formula & functional & remark & hafnium-bromine distance in the activated complex (bond being broken) [Å] & magnitude of the imaginary frequency at the transition state in the rigid-slab approximation [cm^-1] & Bader charge on the adsorbate in the transition state (net) [e] & ZPE difference between transition state and initial state [eV] \\
\hline
HfNBr$_{2}$(ads) → HfNBr(ads) + Br(ads) on HfN(100) with mixed Hf/N termination & rev-vdW-DF2 & the program warned about an electronic state & 3.55 & 43 & -1.34 & -0.02 \\